First-principles data

Task: estimate the RPBE//rev-vdW-DF2 result for the reaction H2* → 2 H* on Al-terminated RuAl(100) precovered with 3.7 N(CH3)2 per nm² (1.07 nm² cell) (remark: the layer rearranges into a lower form than its reference; the layer has a lower arrangement that the search missed; counts from the reactant's rearranged layer).
Answer: E_TS − E_IS, with the adsorbed reactant as initial state 1.11 eV

Task: estimate the optB88-vdW//rev-vdW-DF2 result for HCOOH(ads) → COOH(ads) + H(ads) on Ir(211) at a CH₂CHCH₂ precoverage of 1.8 nm⁻² (1.09 nm² cell) (remark: the same calculation in rev-vdW-DF2 missed its lab check on clean surfaces' barriers).
Answer: E_TS − E_IS, with the adsorbed reactant as initial state 0.21 eV and transition-state energy relative to the separately adsorbed products 1.10 eV

Task: estimate the r2SCAN molecular dynamics result for the recoil ejection of ZnF from the surface of rearranged form of fluorinated wurtzite ZnO(10-10), with F (kick along the outward normal to the group ZnF as a whole with ligands that it shared with its neighbours, which has 3 Zn-F, 1 Zn-O and 1 F-Zn bonds to the surface and whose Zn lies 1.34 Å below the highest atom, 1.34 nm² cell at 0 K) (remark: not checked against measurements; may be off, as the trajectory didn't conserve energy well).
Answer: kinetic energy left in the outward centre-of-mass motion of ZnF₂ once free of the surface, estimated for a recoil of 6.119 eV 0.08 eV

Q: What does HSE06-D3(BJ)//r2SCAN+rVV10 with a ωB97M-V cluster correction give for the etch step (*Ge)(*GeH)Ge(OH)2 + H2O(g) + H2O(g) → (*Ge)Ge(OH)3 + *GeH2 + H2O(g) (H2O breaking the Ge-Ge chain bond, with a second H2O as the proton's relay; once the site has reacted with 1 H2O) on (110) surface of germanium with every outermost atom terminated by a single hydrogen atom (1.36 nm² cell) (remark: r2SCAN+rVV10 missed its lab check on barriers; a higher saddle may lie on the way; the saddle covers only a later part of the step; the saddle covers only part of the step)?
A: The reverse barrier height measured from the adsorbed product state is 0.98 eV.